## trigonal Sr₂CaO₃ [P3̄m1, No. 164], -0.5% biaxial strain in the (0001) plane
PET-OMat-S (machine-learned potential) results
lowest Γ-point phonon frequency excluding acoustic modes (imaginary reported as negative): 94.47 cm-1
lattice thermal conductivity at 300 K, averaged over x, y and z: 6.365 W/(m K)
κ_L perpendicular to c at 300 K: 6.180 W/(m K)
c-axis phonon thermal conductivity κ_ph at T = 300 K: 6.735 W/(m K)
orientation-averaged phonon thermal conductivity at 300 K for isotopically pure material: 6.386 W/(m K)

## wolframite-type nickel molybdate [P2/c, No. 13], -3% biaxial strain in the (001) plane, other dimensions held
HSE results
remark: not the ground state
lowest Γ-point phonon frequency excluding acoustic modes (imaginary reported as negative): 118.2 cm-1